r2SCAN + Boltzmann transport with a constant relaxation time run on nickel palladium telluride NiPdTe (Pnma), r2SCAN-relaxed structure, b < c < a (remark: this method missed its lab check on Hall coefficients for a constant mean free path) finished: weak-field ordinary Hall coefficient at 295 K with the magnetic field along the a axis = -0.389 ×10⁻¹⁰ m³/C, weak-field ordinary Hall coefficient at 295 K with the magnetic field along the b axis = -3.83 ×10⁻¹⁰ m³/C, low-field ordinary Hall coeff. (295 K, B ∥ c, n-type negative) = 4.32 ×10⁻¹⁰ m³/C, ordinary Hall coefficient R0 in the weak-field limit at 295 K, averaged over directions (negative for electron-like carriers) = 0.033 ×10⁻¹⁰ m³/C
RPBE//r2SCAN+rVV10 run on (01-12) GaF3 at the fivefold site, ligand transfer F* + TiCl4 → Cl* + TiFCl3, which hands Cl to a top Ga atom (originally bonded to 5 F), 2.01 nm² surface cell (remark: not checked against measurements; the ligand ends on another atom) finished: reaction energy from the separated reactants to the separated products = -0.37 eV, desorption energy (E_des) of the gas-phase product = -0.78 eV